formula	symmetry	theory	result
C$_{20}$H$_{28}$Cl$_{2}$CoN$_{8}$O$_{12}$	P$\bar{1}$, No. 2	r2SCAN+rVV10	nearest neighbours (O–H) 0.98 Å; nearest neighbours (C–H) 1.08 Å; nearest neighbours (N–N) 1.31 Å; nearest neighbours (C–N) 1.34 Å; nearest neighbours (O–Cl) 1.44 Å; nearest neighbours (Co–O) 2.06 Å
ScTi$_{2}$Pt$_{9}$	P4/mmm, No. 123	r²SCAN	energy of formation -1.0 eV per atom
V6Mo5Pt	Immm	r²SCAN	bulk modulus 243 GPa
Rb$_{12}$Au$_{6}$O	R$\bar{3}$, No. 148	r²SCAN	field gradient Vzz (O) 0.77 ×10²¹ V/m²; field gradient's asymmetry (O) 0.00; quadrupole coupling size (O) 0.475 MHz; highest NQR line (O) 0.143 MHz